DFT results

Pd₇In₅ (P2/m, No. 10) was studied in derived from the RPA on formation and cohesion (on r²SCAN's orbitals), where its formation energy of a compound per In atom by the RPA equals -1.43 eV.